| Crystal | Space group | Case | Method | Result |
|---|---|---|---|---|
| W3Mo5N8 | P3m1 | O substituting for N (site 5 of 8), 12.5% O | AM05 | density of states within about 0.4 eV of the Fermi energy 0.475 states/eV per atom |
| S1 Se1 V1 | P3m1 | sheet, 3-layer | RPBE | electron work function 4.80 eV |
| ordered In₀.₂₅Ga₀.₇₅Te₀.₂₅Se₀.₇₅ | P3m1 | bromine-for-selenium substitution (site 2 of 3), site fraction 1/12 | PBE+D3(BJ) | calculated widest gap in the density of states around E_F 0.375 eV; calculated E_LUMO − E_HOMO 0.000 eV |
| Ga4TeSe2S | P3m1 | neutral Se vacancy (site 1 of 2), 32-atom cell, from the pure elements | SevenNet-l3i5+D3(BJ) (machine-learned potential) | formation energy 2.52 eV |